First-principles data

Task: estimate the GFN1-xTB (tight binding) result for Ga<sub>2</sub>AlPAs<sub>2</sub> (space group Cm) (+1% biaxial strain in the (001) plane).
Answer: energy relative to the unstrained cell 1.465 meV/atom and mean in-plane stress, positive in tension 1.005 GPa

Task: estimate the PET-MAD-S 1.6 (machine-learned potential) result for GaAl3B2N6 (space group P3m1) (at 12 GPa).
Answer: volume 8.7 Å³/atom

Task: estimate the DFT (LDA) result for Co<sub>3</sub>NiGeSi<sub>3</sub> (space group Pm).
Answer: density of states within about 0.2 eV of the Fermi level 0.441 states/eV per atom

Task: estimate the DFT-PBE result for a free-standing 2D crystal of Ge<sub>2</sub>SSe (+1% biaxial strain in its plane).
Answer: energy relative to the unstrained cell 1.241 meV/atom and mean in-plane stress, positive in tension 0.461 N/m

Q: What does DFT-PBEsol give for LiVBr<sub>4</sub> (space group I4<sub>1</sub>md) (remark: doubtful)?
A: The density of states within about 0.4 eV of the Fermi level is 0.531 states/eV per atom, the spin polarisation near the Fermi level is 99.98 % and the largest spin moment on one atom is 1.909 μB.

Task: estimate the PBE+D3(BJ) result for arsenic (space group C2/m).
Answer: density of states within about 0.4 eV of the Fermi level 0.372 states/eV per atom, shear modulus (Hill average) 42.21 GPa, Young's modulus (Hill average) 109.0 GPa and Poisson's ratio (Hill average) 0.291
When As (R-3m) is measured, the Young's modulus is 39 GPa.

Q: What does DFT-PBE give for AgAlSSe (space group R3m) (-1.5% biaxial strain in the (0001) plane)?
A: The lowest optical phonon at the zone centre (negative if imaginary) is 43.47 cm⁻¹.

Task: estimate the DFT-PBEsol result for Ba<sub>2</sub>ZrTiS<sub>6</sub> (space group P-3m1) (-1.2% biaxial strain in the (11-20) plane).
Answer: lattice constant a 6.671 Å, lattice constant c 5.902 Å, density 4.384 g/cm³, mean distance to the nearest neighbour 2.618 Å, shortest distance from S to its first shell of neighbours 2.426 Å and longest distance from S to its first shell of neighbours 2.518 Å